Calculated properties

According to r²SCAN+SOC, a Cs2TaBr6(0001) slab (P-3m1) (6.3 Å slab) has an E_vac − EF of 3.49 eV. At the PET-OMat-S (machine-learned potential) level, MgLi2SiS4 (I-42m) shows an arithmetic mean of the Voigt and Reuss shear moduli of 20.85 GPa, a modulus of elasticity (Hill average) of 54.10 GPa, an elastic modulus C11 of 68.47 GPa, an elastic modulus C12 of 40.76 GPa, an elastic modulus C13 of 32.02 GPa and an elastic modulus C33 of 57.57 GPa. At the HSE06 hybrid DFT level, the Sc_Pt defect (next to 12 Pt) in Pt7Cu (Fm-3m) (on 1 of 28 sublattice sites) shows a N(E) within ~0.4 eV of EF of 0.741 states/eV per atom. According to HSE06 hybrid DFT, the V_Sc[0] defect (site 2 of 2) in YScN2 (Pmmm) (supercell size: 24 atoms) has a calculated largest eigenvalue gap in the neighborhood of the Fermi level of 0.329 eV, a calculated HOMO-LUMO gap of 0.000 eV, a net spin magnetisation per cell of 2.996 μB and a maximum local spin moment of 0.394 μB.